DFT results

r2SCAN+rVV10//rev-vdW-DF2 gives the reaction Zr(N(CH3)2)* + H* → Zr* + HN(CH3)2* on Si-terminated ZrSi2(021) (axes c < a < b) (remark: this method puts whole depositions too far uphill) a reaction energy for separately adsorbed reactants and products of 0.98 eV.
harmonic transition-state theory on optB88-vdW//rev-vdW-DF2 predicts that MoOI₂* dissociation to MoOI* + I* at the (111) surface of molybdenum (remark: the same calculation in rev-vdW-DF2 missed its lab check on barriers; a bond is so stretched that an adsorbate may be little more than its pieces) has a log10 of the forward rate constant in s⁻¹ at 200 °C of 11.2, a log10 of the forward rate constant in s⁻¹ at 300 °C of 11.4 and a log10 of the forward rate constant in s⁻¹ at 400 °C of 11.6.
ωB97M(2)//PBE0-D3(BJ) predicts that the gas-phase reaction NbCl4(NH2) → NbCl4 + NH2 (remark: not checked against measurements) has a BDE at 298 K of 286.7 kJ mol⁻¹.
PBEsol ΔSCF on r2SCAN geometries gives Ru on Si's site in 4H-SiC [P63mc] (4H polytype, charge 0, on the Si site with 4 C at 1.89 to 1.90 Å, atom: Si with 4 C at 1.88 to 1.89 Å, 3.1 Å from the defect) (remark: such values missed their lab check; the frozen core may make Si's shifts 10 to 20% too large) a Si 2p XPS chemical shift vs. the equivalent site in the defect-free crystal of -0.12 eV and a Si 2p XPS chemical shift vs. the mean of all silicon sites in the defect-free crystal of -0.10 eV.
RPBE//rev-vdW-DF2 predicts that the reaction CoCp(CO)* → Co(CO)* + (Cp)* on Al/Co-terminated CoAl(110) (remark: may include the slab's own magnetism; DFT didn't follow the whole path) has an ETS − EIS, with the adsorbed reactant as initial state of 1.42 eV.
r2SCAN+rVV10 gives antipolar orthorhombic (Pbca) Hf0.5Zr0.5O2 with Yb on 12.5% of the cation sites and compensating vacancies on 3.12% of the O sites (stress-free, one quasi-random Hf14Zr14Yb4O62 cell) an effective CN of Yb of 6.7, an average bond length of Yb of 2.256 Å, an effective CN of Hf of 6.6, an average bond length of Hf of 2.124 Å, an effective CN of Zr of 6.6 and an average bond length of Zr of 2.142 Å.
ωB97M-V//ωB97X-D3(BJ) gives the gas-phase dissociative electron attachment e⁻ + ReOF2 → ReF2 + O⁻ (remark: not checked against measurements) an Eth (thermochemical, 0 K) of 5.31 eV.
PBEsol gives diffusion of the Ni self-interstitial along the Σ7 (321)[-111] symmetric tilt grain boundary in CsCl-type NiAl (remark: not checked against measurements) a defect segregation energy, E_seg, from the NiAl bulk to the boundary (negative for attraction) of -3.21 eV.
r²SCAN predicts that a Zn atom (bonded to 4 O; 2.44 Å from the defect) at an O vacancy holding two H (charge +2; as one H on metal and a hydroxyl; the missing O was bonded to 3 In and 1 Zn; nearest metals Zn at 1.9 Å, In at 2.1 Å, In at 2.2 Å, In at 2.4 Å and In at 3.6 Å) in amorphous InGaZnO_x (In/Ga/Zn molar ratio 4/1/1) (remark: not checked against measurements; a learned potential made the glass; without the cell's charged background, about 0.2 eV higher per unit of positive charge; with the core hole its sign may differ) has an initial-state Zn 1s binding energy relative to the average for zinc in the defect-free film of 0.01 eV and an initial-state Zn 1s core-level binding energy shift relative to the same atom in the defect-free structure of 0.07 eV.
scalar-relativistic r2SCAN gives a neutral Ag atom interacting with a neutral Ba atom in vacuum (spin treatment: unrestricted, state: lowest found) a net number of unpaired spins at a separation of 0.35 Å of 1, a net number of unpaired spins at a separation of 0.4 Å of 1, a net number of unpaired spins at a separation of 0.45 Å of 1, a net number of unpaired spins at a separation of 0.5 Å of 3, a net number of unpaired spins at a separation of 0.7 Å of 3 and a net number of unpaired spins at a separation of 0.8 Å of 3.
RPBE//r2SCAN+rVV10 predicts that the reaction H* + H* → H2(g) (recombinative desorption) at two bonded surface atoms (Ga-H and N-H) on otherwise clean GaN(11-20) surface (1.14 nm² supercell) (remark: r2SCAN+rVV10 missed its lab check on barriers) has an activation barrier of 2.04 eV and a reverse reaction barrier relative to the adsorbed product state of 1.09 eV.
RPBE gives cubic intermetallic ScNi [Pm-3m, no. 221] (remark: not checked against measurements) a ballistic conductance per unit area across the (001) plane of 0.896 ×10¹⁵ S/m², a ballistic conductance per unit area across the (110) plane of 1.01 ×10¹⁵ S/m², a ballistic conductance per unit area across the (111) plane of 1.06 ×10¹⁵ S/m² and an average Sharvin conductance per unit area over all plane orientations of 1.01 ×10¹⁵ S/m².